DFT results

LaRuSn2 (Cmcm) / r2SCAN meta-GGA (remark: metallic, and in good metals electrons carry most of the heat) / Pugh's ratio B/G: 2.46 / longitudinal sound velocity: 4.10 km s⁻¹ / vt: 2.11 km s⁻¹ / Debye-averaged speed of sound: 2.36 km s⁻¹ / T_Debye: 245 K / minimum lattice thermal conductivity κ_min: 0.56 W m-1 K-1